[HSE06 hybrid DFT] a Si dangling bond (backed by three C) with N in place of the Si near the interface of SiO2 on 4H-SiC(11-20), 0.8 Å into the 4H-SiC from interface 2 (remark: one site in one model): total spin magnetization in charge state +1 = 1 μ_B, shortest bond distance from the N atom, to a neighbouring C, charge state +1 = 1.491 Å, IAO charge on the nitrogen atom (q = +1) = 0.00 e, Hirshfeld spin moment of the N atom carrying the most spin, charge state +1 = 0.42 μ_B